DFT results

Task: estimate the r2SCAN ΔSCF on r2SCAN+rVV10 geometries result for a C atom (bonded to H, 2 C and Hf; one of 5 alike) of intact adsorbed HfCp(NMe2)3 on dried amorphous SiO2, with strained, exposed Si and 1.4 free OH per nm² (coverage 0.69 per nm²) (remark: not checked against measurements; one small patch, and a learned potential made the glass; the surface is metastable, as it has a lower form; partly dissociated, with a bond stretched by over 18%).
Answer: shift in carbon 1s binding energy from that of carbon bonded to H, 2 C and Hf in gaseous cyclopentadienyltris(dimethylamido)hafnium 1.04 eV, initial-state part of the C 1s shift (relative to C bonded to H, 2 C and Hf in gaseous HfCp(NMe2)3) 1.62 eV and final-state (screening) part of the C 1s shift (relative to C bonded to H, 2 C and Hf in gaseous HfCp(NMe2)3) -0.58 eV